DFT results

C on N's site in a stack of amorphous HfO2 between TiN(001) electrodes, in the electrode's outer plane at interface 1, at a site bonded to 5 Ti, 8.6×10¹³ per cm² / HSE06 (remark: one site in one model; not checked against measurements) / ΔE_form (Fermi level of the electrode, bulk graphite and N2 molecule references): 1.94 eV